DFT results

SiBr4 adsorbed on the clean NiSi(010) surface, indexed in the Pnma setting with b shortest, adsorbed as the whole molecule, 0.89 per square nanometre; r2SCAN+rVV10 (remark: the thin slab distorts; the surface is metastable, as it has a lower form; at best metastable, as a reacted form is lower in r2SCAN+rVV10); shortest Br_ads–Ni_surf bond distance 2.57 Å; largest adsorption-induced change in Br-Si bond length 0.047 Å